Calculations on a surface O atom (bonded to Si, and to Hf of the adsorbate; 0.4 Å below the adsorbate-free surface's top heavy atom) beside the adsorbed product of the step O-Hf(C5H5)(NMe2)2* + O3 → O-Hf(NMe2)2(C5H5O3)* (earlier: HfCp(NMe2)3 binds at O-H and loses NMe2 as HNMe2) on (101) surface of α-cristobalite SiO2 with a single-silanol density of 4.9 nm⁻² (coverage 0.61 × 10¹⁴ cm⁻²) with r²SCAN on r²SCAN+rVV10 geometries (remark: the product may have lower forms) yield a Bader charge of O (ground state) of -1.48 e and a Bader charge of O (with the core hole, counting its charge) of -0.84 e.
Calculations on an O atom (bonded to 3 Ga at 1.84 to 1.95 Å) in reduced-density amorphous InGaZnO4 (ρ = 5.53 g cm⁻³) (quenched sample no. 1, free of defects) with HSE06 on r²SCAN geometries (remark: such values missed their lab check; a learned potential made the glass) yield a quadrupole coupling C_Q of ¹⁷O of 6.29 MHz.